DFT results

| compound | case | theory | remark | result |
|---|---|---|---|---|
| In-Ga-Zn oxide (amorphous, 2:1:1 metal atomic ratio) | O atom (bonded to 2 In and 2 Ga; 3.18 Å from the defect) at interstitial H (charge +1; as a hydroxyl; nearest metals In at 2.6 Å, In at 2.8 Å, Ga at 2.8 Å, In at 2.9 Å and Ga at 3.1 Å) | LAK on r2SCAN geometries | such values missed their lab check; a learned potential made the glass | C_Q (e²qQ/h) of ¹⁷O 2.18 MHz |
| low-density a-InGaZnO4 model with ρ = 4.75 g·cm⁻³ | O atom (of a hydroxyl; neighbours Zn at 2.00 Å (which has 3 O), Zn at 2.04 Å (5 O); H at 0.968 Å; 0.97 Å from the defect) at interstitial H (charge -1; as a hydroxyl; nearest metals Zn at 2.5 Å, Zn at 2.5 Å, Zn at 3.2 Å, Ga at 3.6 Å and In at 3.6 Å) | LAK on r2SCAN geometries | such values missed their lab check; a learned potential made the glass; metals trap two of the electrons, and in HSE06 such forms are almost never as stable as charge +1 | C_Q (e²qQ/h) of ¹⁷O -7.13 MHz; asymmetry parameter of the nuclear quadrupole interaction 0.31 |
| In-Ga-Zn oxide (amorphous, 4:1:1 metal atomic ratio) | O atom (bonded to 3 In; 2.89 Å from the defect) at an O vacancy (charge +2; the missing O was bonded to 4 In; nearest metals In at 2.3 Å, In at 2.3 Å, In at 2.5 Å, In at 2.6 Å and Ga at 3.7 Å) | HSE06 on r2SCAN geometries | such values missed their lab check; a learned potential made the glass | C_Q (e²qQ/h) of ¹⁷O 5.73 MHz |
| In-Ga-Zn oxide (amorphous, 4:2:3 metal atomic ratio) | O atom (bonded to 2 In and 1 Ga at 1.84 to 2.23 Å), defect-free, quenched sample 2 | HSE06 on r2SCAN geometries | such values missed their lab check; a learned potential made the glass; the sign means little, as η is near 1 | C_Q (e²qQ/h) of ¹⁷O 4.77 MHz |
| amorphous In-Ga-Zn oxide (In:Ga:Zn = 5:1:6) | O atom (bonded to 2 In and 1 Zn at 1.95 to 2.07 Å), defect-free, quenched sample 1 | r2SCAN with semicore states | such values missed their lab check; a learned potential made the glass | C_Q (e²qQ/h) of ¹⁷O 3.85 MHz |
| amorphous In-Zn mixed oxide with a molar In-to-Zn ratio of 1:1 | O atom (bonded to 3 In and 1 Zn; 2.85 Å from the defect) at an O vacancy (charge 0; the missing O was bonded to 1 In and 3 Zn; nearest metals In at 1.5 Å, Zn at 1.7 Å, Zn at 2.4 Å, Zn at 2.4 Å and In at 3.4 Å) | DFT-r2SCAN | such values missed their lab check; a learned potential made the glass | C_Q (e²qQ/h) of ¹⁷O 1.84 MHz; asymmetry parameter of the nuclear quadrupole interaction 0.77 |
| In-Ga-Zn oxide (amorphous, 1:1:4 metal atomic ratio) | O atom (of a hydroxyl; neighbours Zn at 2.02 Å (which has 4 O), Zn at 2.14 Å (3 O), In at 2.16 Å (5 O); H at 0.984 Å; 0.98 Å from the defect) at interstitial H (charge -1; as a hydroxyl; nearest metals Ga at 2.5 Å, Zn at 2.6 Å, Zn at 2.6 Å, In at 2.6 Å and Zn at 2.7 Å) | LAK on r2SCAN geometries | such values missed their lab check; a learned potential made the glass; it may ionize in a larger cell; metals trap two of the electrons, and in HSE06 such forms are almost never as stable as charge +1 | C_Q (e²qQ/h) of ¹⁷O -5.79 MHz; asymmetry parameter of the nuclear quadrupole interaction 0.57 |
| amorphous In-Ga-Zn oxide (In:Ga:Zn = 2:2:1) | O atom (bonded to 3 Ga at 1.88 to 1.95 Å), defect-free, quenched sample 7 | r2SCAN with semicore states | such values missed their lab check; a learned potential made the glass | C_Q (e²qQ/h) of ¹⁷O 6.27 MHz |